First-principles data

When a 2D slab of Bi₅SbSeTe₈ (biaxially strained in plane by +2%) is calculated with r2SCAN meta-GGA, the orientationally averaged effective hole mass (harmonic average) is 0.704 m_0, the strain energy is 6.008 meV/atom and the mean in-plane 2D stress (positive = tensile) is 1.433 N/m.

We ran DFT-LDA on AlGe₂TaO₆ (No. 225) (at 2.5 gigapascals) and found that its orientationally averaged effective hole mass (harmonic average) is 0.402 m_0.